DFT results

Within r2SCAN with HSE06 band edges, ZrNi$_2$Ga on top of GaAs (100) (remark: this method failed its lab check) is found to have a Schottky barrier height for electrons of 0.37 eV and a Schottky barrier height for holes of 0.85 eV.

Nb$_3$Pb on top of diamond (100) was studied in r2SCAN with HSE06 band edges (remark: this method failed its lab check), where its Schottky barrier height for electrons equals 4.06 eV and its Schottky barrier height for holes equals 1.23 eV.